| Crystal | Space group | Case | Theory | V/N [Å³/atom] |
|---|---|---|---|---|
| CrZrB4 | Cmmm, No. 65 | no spin | GGA-PBE | 9 |
| Ta2Ni3Ge | P63/mmc | - | r²SCAN | 13 |
| Tl3(NO3)Br2 | Amm2 | - | r2SCAN+rVV10 | 22 |
| MnZn2PI3 | Pmmn, No. 59 | - | r²SCAN | 30 |